PdCuZnAl in P4mm, (110) surface, 8.6 Å film | HISS | WF 4.83 eV
Fe2PtPdNi2 in P4/mmm, (101) surface, 10.2 Å film | hybrid DFT (HSE06) | WF 4.44 eV
AuCu₂In₄ in C2/m, No. 12, (100)-oriented surface, 10.7 Å slab | DFT-PBEsol | WF 4.24 eV
Ir₂Rh in P3̄m1, No. 164, (0001)-oriented surface, 6.6 Å slab | vdW-DF | WF 5.01 eV
BaMgAu2, (11-20) film, about 14 Å thick (on the ordered crystal's own axes) | DFT (r2SCAN) | WF 3.05 eV
TiCrN in P4/nmm, (100) surface, 7.3 Å film | MS1 (remark: doubtful) | WF 3.56 eV
CaY2Au2CuIn3 in Amm2, (110) surface, 5.4 Å film | r2SCAN+SOC | WF 3.48 eV
Sc3BiTe2 in I4/mmm, (110) surface, 5.8 Å film | DFT (LDA) | WF 4.04 eV
MoVC₂ in P3̄m1, No. 164, (101̄0)-oriented surface, 9.9 Å slab | HLE17 | WF 5.31 eV
LaSnSe in P4/nmm, (100) surface, 8.4 Å film | BEEF-vdW | WF 4.24 eV
WPd₈ in I4/mmm, No. 139, (100)-oriented surface, 8.2 Å slab | SG4 | WF 4.76 eV
CoNi₂Cu₂ in P3̄m1, No. 164, (101̄0)-oriented surface, 8.6 Å slab | DFT (r2SCAN) | WF 4.44 eV
CrGe in P6/mmm, (10-10) surface, 10.0 Å film | hybrid DFT (HSE06) | WF 4.37 eV
Ti₄VGa₅ in P4/mmm, No. 123, (110)-oriented surface, 7.7 Å slab | DFT (r2SCAN) | WF 4.12 eV
Y₃Zn₂Si₄ in C2/m, No. 12, (110)-oriented surface, 11.3 Å slab | DFT-PBEsol | WF 3.58 eV
Hf₅C₄N in C2/m, No. 12, (100)-oriented surface, 9.4 Å slab | hybrid DFT (HSE06) | WF 4.11 eV